First-principles data

At the GGA-PBE level, substitutional Sb on the Pb site in galena (PbS) (substituted fraction x = 1/16) shows a cell parameter a of 6.016 Å, a ⟨d$_{NN}$⟩ (dopant site, 6-fold coordination) of 2.915 Å and a volume change per atom of 0.079 %.

According to GGA-PBEsol, the (010) surface of Li4AlTaO6 in Amm2 (5.2 Å film) has a surface energy per unit area of 0.5 J m-2.